First-principles data

We ran TASK on an interstitial H atom near the interface of Al2O3 with Al0.25Ga0.75N(0001) (Ga-face (0001) Al0.25Ga0.75N/amorphous Al2O3 interface 1, 2.4 Å on the a-Al2O3 side, bonded to 1 O in charge state +1, to 3 Al in charge state -1) (remark: one site in one model; shallow levels aren't counted; its depth differs with its charge) and found that its equilibrium charge state with EF = E_VBM of Al0.25Ga0.75N is 1 e and its equilibrium charge state with EF at the conduction band edge of Al0.25Ga0.75N is -1 e.